DFT results

rhombohedral Tl2NaAsI6 [No. 146] / r2SCAN+rVV10 / electrons per atom (filled shells, I 5p): 5.3 / band centre from the valence band top (filled shells, I 5p): -1.50 eV
orthorhombic strontium scandium gallium oxide (Sr2ScGaO5) [No. 36] / DFT (r2SCAN) / bulk modulus: 86 GPa